Simulation summary

Ag2SiO3 (P212121)
functional: r²SCAN, without spin-orbit coupling, over all directions
average electron effective mass: 0.51 mₑ

Ca7SnN6 (Ibam)
functional: HSE06
E_form: -0.68 eV atom⁻¹